Computed values

r2SCAN+rVV10 run on shorted FeCAP made of (111)-oriented Pca21 ZrO2 and Ru(0001) electrodes, 6 cation planes thick, hcp Ru strained to fit the film, abrupt single-domain model, polarization counted from cubic fluorite, polarized from bottom to top, with one O vacancy just above cation plane 4 from the bottom (by its place in the cubic fluorite), on a site that is fourfold in the bulk, one per 46 Å², neutral cell (remark: not checked against measurements) finished: shortest vacancy–Zr distance after geometry optimization = 2.16 Å, shortest vacancy–O distance after geometry optimization = 2.43 Å
r2SCAN+rVV10 run on short-circuited RhAl(110)/ZrO2(001)/RhAl(110) capacitor with a ferroelectric Pca2_1 film, 8 cation planes thick, CsCl-type RhAl strained to fit the film, abrupt single-domain model, polarization counted from cubic fluorite, polarized from bottom to top, with one O moved from the film's outermost layer into the electrode at the bottom interface, one per 80 Å², neutral cell (remark: not checked against measurements; the moved atom left the layer that it was put in) finished: shortest vacancy–Zr distance after geometry optimization = 2.21 Å, shortest vacancy–Rh distance after geometry optimization = 2.83 Å, shortest vacancy–O distance after geometry optimization = 2.15 Å, shortest vacancy–Al distance after geometry optimization = 1.74 Å, relaxed O–Rh nearest-neighbor distance of the moved O = 2.15 Å, distance from the moved O to the nearest O (after relaxation) = 2.53 Å